an extra oxygen atom in an interstitial position near the SiO$_{2}$/SiC(11$\bar{2}$0) boundary (4H polytype) (on the a-SiO$_{2}$ side, 0.8 Å from interface 1, bonds to Si: 2 at charge +1, 2 at charge -2) was studied in DFT (r2SCAN) (remark: one site in one model; its rebonding leaves an atom further out short of a bond; the defect moves or rebonds away from this site; not converged with the cell's size; its depth differs with its charge; the same calculation in HSE06 missed its lab check), where its E$_{t}$ − E$_{v}$ (-1/-2), 4H-SiC equals 1.28 eV.